Calculated properties

| Crystal | System | Method | Remark | Core-level Ga 2p3/2 binding-energy shift (relative to the substrate's own line) [eV] | Initial-state part of the Ga 2p3/2 shift (relative to the substrate's own line) [eV] | Final-state (screening) part of the Ga 2p3/2 shift (relative to the substrate's own line) [eV] |
|---|---|---|---|---|---|---|
| amorphous InGaZnO4 with 6.9 OH per nm² | surface Ga atom (bonded to 4 O, and to O of the adsorbate; 2.6 Å below the adsorbate-free surface's top heavy atom) beside intact adsorbed EtOH, coverage 0.86 per nm² | r²SCAN ΔSCF on r²SCAN+rVV10 geometries | its lab check passed, but had no case like this; one small patch, and a learned potential made the glass; the surface is metastable, as it has a lower form | 0.49 | 0.15 | 0.34 |